Computed values

Q: What does HISS+SOC give for Mg3Hg2Se3Te2 [Cm]?
A: The volume per atom is 29.6 A^3/atom.

Task: estimate the SOGGA result for rhombohedral Sc2SeO [R-3m].
Answer: density of electronic states g(E) within roughly 0.2 eV on either side of the Fermi level 0.190 states/eV per atom and average band velocity magnitude at EF 2.756 10⁵ m/s

Task: estimate the r²SCAN result for trigonal AlSiO3 [P-31m].
Answer: computed minimum direct band gap 6.259 eV

Q: What does r²SCAN give for cubic Ca2SiGeO6 [Fm-3m]?
A: The static εr is 24.5.

Task: estimate the GFN1-xTB (tight binding) result for tetragonal Ti4ZrN4 [I4/m] (biaxially strained by -4.5% in the (001) plane) (remark: without LO-TO splitting).
Answer: maximum zone-center phonon frequency (no LO-TO splitting) 631 cm⁻¹

Task: estimate the HSE06 result for hexagonal Sr2AgCuAs2 [P-6m2].
Answer: computed bandgap 0.54 eV

Q: What does PBEsol give for orthorhombic RbKAuAs [Amm2]?
A: The lowest q = 0 optical phonon frequency ν_opt (minus sign if imaginary) is 42.42 cm⁻¹.

Task: estimate the r²SCAN result for CsNaOsO4 [I-4] (-1.5% biaxial strain in the (100) plane, other dimensions held).
Answer: mean NN distance 2.046 Å, shortest Na–neighbor distance in the first coordination shell 2.303 Å and longest Na–neighbour distance in the first coordination sphere 2.316 Å

Q: What does PET-MAD-S 1.6 (machine-learned potential) give for cubic Rb2NaCaF6 [Fm-3m] (external pressure of 6 GPa) (remark: without LO-TO splitting)?
A: The maximum zone-center phonon frequency (no LO-TO splitting) is 513 cm⁻¹.

Task: estimate the optB88-vdW result for AuCu2PSe4 [I-42m].
Answer: ΔHf 0.02 eV per atom

Task: estimate the r2SCAN+D3(BJ)-ATM result for orthorhombic TlNbO4 [Pnc2].
Answer: hole conductivity effective mass (directional harmonic mean) 1.847 m_e

Task: estimate the r²SCAN result for K3F2Br [Immm] (+1.5% uniaxial strain along [100]).
Answer: volume per atom 25.4 A^3/atom